| formula | system | functional | remark | bond dissociation energy (BDE) at 0 K [eV] |
|---|---|---|---|---|
| gas-phase dissociation La(iPr-fmd) → La + iPr-fmd | iPr-fmd: N,N'-diisopropylformamidinato | PBE0-D3(BJ)//ωB97X-D3(BJ) | not checked against measurements; a ground state's spin is unsure; an atom's spin-orbit lowering may be too small | 4.26 |
| the gas-phase dissociation CrF5 → CrF4 + F | - | PBE0-D3(BJ)//ωB97X-D3(BJ) | not checked against measurements | 1.14 |
| gas-phase dissociation tBuOH → tBu + OH | parent molecule: tert-butanol | ωB97M-V//ωB97X-D3(BJ) | not checked against measurements | 4.03 |
| unimolecular gas-phase decomposition of Ru(CO)(PH3) to Ru(CO) + PH3 | - | ωB97M-V//ωB97X-D3(BJ) | not checked against measurements; a ground state's spin is unsure | 1.22 |
| the gas-phase dissociation FeCp(CO)2 → Fe(CO)2 + Cp | - | ωB97M-V//ωB97X-D3(BJ) | not checked against measurements | 3.83 |
| reaction CFBrI(g) → CFBr(g) + I(g) | - | B2GP-PLYP-D3(BJ)//ωB97X-D3(BJ) | not checked against measurements | 1.38 |
| gas-phase dissociation HfCl3(SMe) → HfCl2(SMe) + Cl | - | PBE0-D3(BJ)//ωB97X-D3(BJ) | not checked against measurements | 5.26 |
| reaction MoHF(g) → MoH(g) + F(g) | - | CCSD(T)//ωB97X-D3(BJ) | not checked against measurements | 5.01 |
| gas-phase dissociation TeCl(OiPr) → TeCl + OiPr | - | r2SCAN-D4//ωB97X-D3(BJ) | not checked against measurements | 2.16 |
| Cd–S bond in gas-phase CdS | - | B2GP-PLYP-D3(BJ)//ωB97X-D3(BJ) | not checked against measurements | 0.99 |
| Ir(PF3)(g) dissociating to Ir(g) and PF3(g) | - | B2GP-PLYP-D3(BJ)//ωB97X-D3(BJ) | not checked against measurements; includes a large, rough spin-orbit shift | 2.79 |
| gas-phase dissociation Si(vinyl)F → Si(vinyl) + F | - | r2SCAN-D4//ωB97X-D3(BJ) | not checked against measurements | 6.11 |
| gas-phase dissociation Si(NEtMe)(OMe)2 → Si(OMe)2 + NEtMe | - | PBE0-D3(BJ)//ωB97X-D3(BJ) | not checked against measurements | 1.95 |
| the gas-phase dissociation HfCl2Br2 → HfClBr2 + Cl | - | PBE0-D3(BJ)//ωB97X-D3(BJ) | not checked against measurements | 5.18 |
| reaction ReOBr(g) → ReBr(g) + O(g) | - | B2GP-PLYP-D3(BJ)//ωB97X-D3(BJ) | not checked against measurements; includes a large, rough spin-orbit shift; a ground state's spin is unsure | 7.06 |
| gas-phase bond fission S2F2 → 2 SF | parent molecule: disulfur difluoride | ωB97M-V//ωB97X-D3(BJ) | not checked against measurements | 3.32 |
| the gas-phase dissociation MoOBr4 → MoBr4 + O | - | PBE0-D3(BJ)//ωB97X-D3(BJ) | not checked against measurements | 4.37 |
| the gas-phase dissociation CH2=CMeCOOMe → CH3C(CH2)C(O)OCH2 + H | parent molecule: methyl methacrylate | CCSD(T)//ωB97X-D3(BJ) | not checked against measurements; a structure keeps a stray imaginary mode | 4.21 |
| reaction GeF3(OH)(g) → GeF2(OH)(g) + F(g) | - | r2SCAN-D4//ωB97X-D3(BJ) | not checked against measurements | 5.22 |
| gas-phase dissociation Rh(allyl)(CO)2 → Rh(allyl)(CO) + CO | - | PBE0-D3(BJ)//ωB97X-D3(BJ) | not checked against measurements | 2.02 |
| the gas-phase dissociation NHtBu → tBu + NH | parent molecule: tert-butylaminyl radical | r2SCAN-D4//ωB97X-D3(BJ) | not checked against measurements | 3.11 |
| reaction InOCl(g) → InCl(g) + O(g) | - | PBE0-D3(BJ)//ωB97X-D3(BJ) | not checked against measurements | 2.07 |
| unimolecular gas-phase decomposition of CoF(CO) to CoF + CO | - | ωB97M-V//ωB97X-D3(BJ) | not checked against measurements; unsure, as CCSD(T) disagrees; a ground state's spin is unsure; spin-contaminated | 1.66 |
| unimolecular gas-phase decomposition of Ir(CO)3(NO) to Ir(CO)3 + NO | - | ωB97M-V//ωB97X-D3(BJ) | not checked against measurements; far from the other functionals | 1.73 |
| gas-phase dissociation ZnMeI → ZnMe + I | - | CCSD(T)//ωB97X-D3(BJ) | not checked against measurements | 3.50 |
| gas-phase dissociation SnH2(NCMe) → SnH2 + MeCN | NCMe: acetonitrile | ωB97M-V//ωB97X-D3(BJ) | not checked against measurements | 0.58 |
| unimolecular gas-phase decomposition of Ir(CO)(NO) to Ir(CO) + NO | - | PBE0-D3(BJ)//ωB97X-D3(BJ) | not checked against measurements | 2.59 |
| the gas-phase dissociation SiI(NMe2) → Si(NMe2) + I | - | r2SCAN-D4//ωB97X-D3(BJ) | not checked against measurements | 2.99 |
| unimolecular gas-phase decomposition of IrO2(OH) to IrO2 + OH | - | CCSD(T)//ωB97X-D3(BJ) | not checked against measurements; some of this molecule's thresholds have a large triples correction | 3.57 |
| the gas-phase dissociation LaCl3(NH3) → LaCl3 + NH3 | - | ωB97M-V//ωB97X-D3(BJ) | not checked against measurements | 1.23 |
| unimolecular gas-phase decomposition of GeH2(CO) to GeH2 + CO | - | CCSD(T)//ωB97X-D3(BJ) | not checked against measurements | 0.63 |
| reaction MoBr(CO)4(g) → Mo(CO)4(g) + Br(g) | - | B2GP-PLYP-D3(BJ)//ωB97X-D3(BJ) | not checked against measurements | 2.48 |